Calculated properties

crystal; space group; system; theory; remark; substitution energy [eV]
germanium(IV) sulfide; Fdd2, #43; point defect Mn_Ge (site 1 of 2), 1 of 12 replaced; HSE06 hybrid DFT; doubtful: it includes the strain energy of another functional's geometry; 1.37
In₂ZnS₂Se₂; P1, #1; point defect P_Se (site 2 of 2), 1 of 10 replaced; HSE06 hybrid DFT; -; 2.01
Mo2CrMn3; R-3m; V substituting for Mo, 1 in 8; r2SCAN meta-GGA; doubtful: the cells may be in different spin or electronic states, so their differences needn't come from the stated change; -2.36
orthorhombic lanthanum indate; -; point defect Rh_In, 1 of 8 replaced; optB86b-vdW; doubtful: it includes the strain energy of another functional's geometry; 2.09